DFT results

1. Cd2 Hg3 S1 Te4 in Cm: HISS calculated widest gap near the Fermi level 0.541 eV, calculated gap between filled and empty levels 0.541 eV